DFT results

With MS2, we obtain for CrV2WN4 (space group No. 187) (ε_[0001] = +3%, uniaxial) an electronic density of states near the Fermi level (within about 0.2 eV) of 0.578 states/eV per atom.
Calculations on HfTiGe (space group No. 129) with LDA yield an electronic density of states near the Fermi level (within about 0.2 eV) of 0.813 states/eV per atom.
Calculations on Ga4BAs4Sb (space group No. 160) with vdW-DF-C09 yield an electronic density of states near the Fermi level (within about 0.2 eV) of 0.048 states/eV per atom.
Calculations on MoNi7 (space group No. 187) (+1% isotropic strain within the (0001) plane) with HSE06 yield an electronic density of states near the Fermi level (within about 0.2 eV) of 0.539 states/eV per atom, a total energy per atom referenced to zero strain of 2.753 meV/atom and a mean biaxial stress (tension positive) of 3.974 GPa.